## TaW14Zr (Cmmm), neutral tungsten monovacancy (site 3 of 6), 32-atom supercell
r²SCAN results
density of states within about 0.4 eV of the Fermi level: 0.486 states/eV per atom

## Ni3Sr2 (Immm), (100) facet, 6.3-Å-thick slab
HISS results
work function: 2.6 eV